Within PBEsol, the band of the skeletal bend at CH bonded to two C and Ru (mixed with the antisymmetric Ru-C stretch of CH bonded to two C and Ru; 3 modes per cell) at the reacting site after the step RuCp2 → C10H9Ru* + H* (RuCp2 dissociates at a C-H bond of a ring) on Ru(0001), with a quarter layer of O in hcp hollows (2×2) (cell covering 1.0 square nanometres) (remark: such values missed their lab check in r2SCAN+rVV10; the product may have lower forms) is found to have an ω$_{harm}$ (intensity-weighted mean) of 581 cm-1. The band of the bend of OH bonded to Si (mixed with the motion of the slab's own bonds; the 3rd highest in wavenumber of 3 such; one mode per cell) at the reacting site before the step O-H* + SiMe3(NEt2) → O-SiMe2(NEt2)* + CH4 on amorphous SiO2 with 4.1 OH per nm² (1.5 nm² cell) was studied in r2SCAN+rVV10 (remark: such values missed their lab check in r2SCAN+rVV10; one small patch, and a learned potential made the glass; less sure, as it couples to atoms that were held), where its harmonic frequency equals 832 cm-1. The band of the symmetric C-H stretch of CH3 bonded to C (2 modes per cell) at the reacting site after the step AlMe2(OiPr) → AlMe(OiPr)* + Me* on bare Mo(110) (1.1 nm² cell) was studied in r2SCAN+rVV10 (remark: such values missed their lab check in r2SCAN+rVV10; the product may have lower forms), where its ω$_{harm}$ (intensity-weighted mean) equals 3006 cm-1, its 0→1 transition wavenumber (Morse oscillator estimate) equals 2874 cm-1 and its ν̃_harm with H replaced by ²H equals 2162 cm-1. Within r2SCAN+rVV10, the band of the scissor of CH2 bonded to C and Zn (one mode per cell) at the reacting site before the step ZnEt* → Zn* + Et* (earlier: ZnEt2 dissociates at its bond to Et) on bare Ir(111) (1.0 nm² cell) (remark: such values missed their lab check in r2SCAN+rVV10; noisy force constants) is found to have a harmonic frequency of 1435 cm-1. Within PBEsol, the band of the skeletal bend at C bonded to Co, O and three Rh (mixed with the antisymmetric Co-C stretch of CH bonded to two C and Co; antisymmetric Rh-C stretch of C bonded to Co, O and three Rh; one mode per cell) at the reacting site after the step CoCp(CO)2 → Co(C5H5)(CO)* + CO* on bare Rh(111) (1.0 nm² cell) (remark: such values missed their lab check in r2SCAN+rVV10; the product may have lower forms) is found to have a harmonic frequency of 372 cm-1. The band of the bend of OH bonded to Ga and In (mixed with the Si-O stretch of OH bonded to Si; the lower in wavenumber of 2 such; one mode per cell) at the reacting site after the step O-SiH3* + H2O → O-SiH2(OH)* + H2 (earlier: SiH3(NiPr2) binds at O-H and loses NiPr2 as HNiPr2) on amorphous InGaZnO$_4$ surface with 6.9 OH groups per nm² (cell covering 1.2 square nanometres) was studied in r2SCAN+rVV10 (remark: such values missed their lab check in r2SCAN+rVV10; one small patch, and a learned potential made the glass; the product may have lower forms), where its harmonic frequency equals 890 cm-1. The band of the antisymmetric C-H stretch of CH3 bonded to N (the highest in wavenumber of 3 such; 2 modes per cell) at the reacting site after the step Hf(NMe2)4 → Hf(NMe2)3* + NMe2* on bare (10$\bar{1}$0) surface of GaN (cell covering 1.0 square nanometres) was studied in rev-vdW-DF2 (remark: the product may have lower forms), where its ω$_{harm}$ (intensity-weighted mean) equals 3052 cm-1. Within RPBE at r2SCAN's lattice, the $\mathrm{Sc_{Si}}$–$\mathrm{P_{Si}}$ complex in 4H-SiC in No. 186 (4H polytype, charge 0, C1 symmetry, local vibrational mode: the only one, mostly of atoms other than the defect's P, in a phonon gap) (remark: its lab check passed, but had no case like this) is found to have a harmonic vibrational frequency of 679 cm-1. Within PBEsol, the band of the wag of NH2 bonded to Hf and Si (mixed with the Si-N stretch of NH bonded to Hf and Si; the higher in wavenumber of 2 such; 2 modes per cell) at the reacting site after the step N-H* + N-HfCl3* → (N)2HfCl2* + HCl (earlier: HfCl4 binds at N-H and loses Cl as HCl) on (0001) face of beta-Si$_3$N$_4$ carrying 6.0 NH$_2$ sites and 6.0 NH sites per nm² (cell covering 1.5 square nanometres) (remark: such values missed their lab check in r2SCAN+rVV10; another conformer than in r2SCAN+rVV10; the product may have lower forms) is found to have an ω$_{harm}$ (intensity-weighted mean) of 866 cm-1. The $\mathrm{H_{i}}$–$\mathrm{V_{O}}$ complex in ferroelectric orthorhombic HfO$_2$ (charge -1, at a 4-fold site of O, C1 symmetry, local vibrational mode: the 3rd highest of 3) was studied in RPBE at r2SCAN's lattice, where its harmonic vibrational frequency equals 1005 cm-1. Within PBEsol, the band of the symmetric Ru-C stretch of CH bonded to two C and Ru (one mode per cell) at the reacting site after the step O-H* + RuCp2 → O-Ru(C5H5)* + CpH on hydroxylated α-Al$_2$O$_3$(0001) surface with 15.3 bridging OH groups per nm² (cell covering 1.4 square nanometres) (remark: such values missed their lab check in r2SCAN+rVV10; the product may have lower forms; less sure, as it couples to atoms that were held) is found to have a harmonic frequency of 431 cm-1. The $\mathrm{H_{i}}$–$\mathrm{H_{i}}$ complex in zircon-type ZrSiO$_4$ (charge 0, C2 symmetry, local vibrational mode: the 2nd highest of 2, mainly a rattling of the whole H2 molecule) was studied in r2SCAN, where its harmonic vibrational frequency equals 1177 cm-1.